Simulation summary

* Hf8Ni4As3P (Cm): r2SCAN mean distance from P to its 2 nearest neighbours 2.309 Å, mean distance from As to its 2 nearest neighbours 2.387 Å
* Cu2Sn2AsP2Sb (C2): r2SCAN mean distance from P to its 2 nearest neighbours 2.256 Å, mean distance from As to its 2 nearest neighbours 2.379 Å